{"formula": "Cs2I6Ru", "sg": "Fm-3m", "xc": "DFT (r2SCAN)", "net moment [μB/atom]": 0.22}
{"formula": "DyH3", "sg": "P63/mmc", "xc": "DFT-PBEsol", "net moment [μB/atom]": 1.22}
{"formula": "MnFe2", "sg": "Fmmm", "xc": "SCAN", "net moment [μB/atom]": 1.70}
{"formula": "ordered RuCoCuAl0.5Ga0.5", "sg": "P4mm", "case": "superlattice, 1/1 stacking", "xc": "vdW-DF-cx", "net moment [μB/atom]": 0.34}
{"formula": "SmScAs2", "sg": "R-3m", "xc": "DFT-PBEsol", "net moment [μB/atom]": 1.31}
{"formula": "CuNi3", "sg": "C2/m", "xc": "TM", "net moment [μB/atom]": 0.41}
{"formula": "CoCuF4", "sg": "P-421m", "case": "superlattice, 2/2 stacking", "xc": "v2-sregTM", "remark": "doubtful: the run may have ended in a false, metastable or unconverged electronic or spin state", "net moment [μB/atom]": 0.55}
{"formula": "CrPt2V", "sg": "P4/mmm", "case": "superlattice, 4/4 stacking", "xc": "DFT-PBEsol", "net moment [μB/atom]": 0.19}
{"formula": "Ag2FeHfZn2", "sg": "P-4m2", "case": "superlattice, 2/2 stacking", "xc": "r²SCAN+SOC", "net moment [μB/atom]": 0.30}
{"formula": "Fe3Ge2Mn3", "sg": "Pmmm", "case": "superlattice, 1/1 stacking", "xc": "HLE17", "net moment [μB/atom]": 2.03}
{"formula": "Al4GdIn2Y", "sg": "P4/mmm", "case": "superlattice, 1/1 stacking", "xc": "DFT (LDA)", "net moment [μB/atom]": 0.86}
{"formula": "Fe3NiPd2Pt2", "sg": "P4/nmm", "case": "superlattice, 2/2 stacking", "xc": "DFT-PBEsol", "net moment [μB/atom]": 1.36}
{"formula": "A-type Ce2O3", "xc": "OFR2", "net moment [μB/atom]": 0.40}
{"formula": "Br6CdCs2Mn", "sg": "P-6m2", "case": "superlattice, 2/2 stacking", "xc": "LDA+SOC", "remark": "not the ground state", "net moment [μB/atom]": 0.50}
{"formula": "Ce2Se2BrCl", "sg": "P-4m2", "case": "1 + 1 superlattice", "xc": "PBEsol+SOC", "remark": "doubtful: differences from other cells or methods may come from unequal k-meshes, smearings or other settings", "net moment [μB/atom]": 0.30}
{"formula": "Bi2CuFe3Sb2Te4", "sg": "Pm", "case": "superlattice, 1/1 stacking", "xc": "DFT (r2SCAN)", "remark": "not the ground state", "net moment [μB/atom]": 0.74}